With mBEEF, we obtain for a neutral Pt vacancy (VPt) (site 3 of 3) in Sr₂Pt₄PdGa₃ in P-4m2 (simulation box of 30 atoms) a density of states within about 0.4 eV of the Fermi level of 0.427 states/eV per atom. With HLE16, we obtain for KSnBr₃ in Cmcm (remark: doubtful) a mean electronic relative permittivity of 3.509 and a long-wavelength refractive index (mean over directions) of 1.873. With HSE06, we obtain for W substituting for Ta (WTa) in HfZrTaSi₆ in P2 (1 in every 4 substituted) (remark: doubtful: it includes the strain energy of another functional's geometry) a substitution energy of 0.70 eV. Calculations on a neutral Y vacancy in Y4Sn3 in I-43d (28-atom cell) with HSE06 yield a density of states within about 0.4 eV of the Fermi level of 0.374 states/eV per atom. Calculations on the (110) surface of Ta4Rh in I4/m (10.1 Å film) with PBEsol yield a density of states within about 0.2 eV of the Fermi level of 1.284 states/eV per atom. With MACE-MPA-0 (machine-learned potential), we obtain for a neutral Si vacancy (VSi) (site 3 of 11) in Ge₄Si₁₁C in Pm (pure-element reservoirs, 32-atom supercell) a defect formation energy of 2.31 eV. With LMBJ, we obtain for Lu substituting for Sn (LuSn) in pyrite-type SnO₂ (1 in every 8 substituted) a net spin moment of the cell of 1 μB and a largest spin moment on one atom of 0.111 μB. Calculations on Ti₂RuRh in Fm-3m with MS1 yield a density of states within about 0.4 eV of the Fermi level of 0.925 states/eV per atom. Calculations on Ti₃C₂O in C2/m with OFR2 yield a density of states within about 0.4 eV of the Fermi level of 0.343 states/eV per atom. With HSEsol, we obtain for Co substituting for Ni (CoNi) in Na₂NiFeF₇ in Imma (1 in every 4 substituted) (remark: not the ground state) a theoretical gap between filled and empty levels of 2.302 eV, a net spin moment of the cell of 29 μB and a largest spin moment on one atom of 4.262 μB. With TASK, we obtain for tavorite LiPVO₄F (remark: doubtful: differences from other cells or methods may come from unequal k-meshes, smearings or other settings) a largest spin moment on one atom of 1.983 μB. With DD-RSH-CAM, we obtain for neutral F at an interstitial site (Fᵢ) in MgScAlO₄ in Imma (simulation box of 28 atoms) a theoretical widest gap near the Fermi level of 5.487 eV, a theoretical gap between filled and empty levels of 5.487 eV, a net spin moment of the cell of 1 μB and a largest spin moment on one atom of 0.526 μB. With r2SCAN, we obtain for In₂AlAs₂Sb in P1 a lattice constant a of 4.335 Å, a lattice constant b of 7.504 Å and a lattice constant c of 11.40 Å. With HSE06, we obtain for FrCrSe₂ in R-3m a net moment of 0.75 μB per atom. With LDA, we obtain for a (111) slab of Rb₂ReI₆ in Fm-3m (slab thickness = 6.5 Å) (remark: not the ground state) a largest spin moment on one atom of 1.951 μB. With r2SCAN+rVV10, we obtain for a neutral S vacancy (VS) (next to 3 Bi and 3 Pb) in Pb₂Bi₂S₃Po₂ in P-3m1 (pure-element reservoirs, 36-atom supercell) a defect formation energy of 2.38 eV.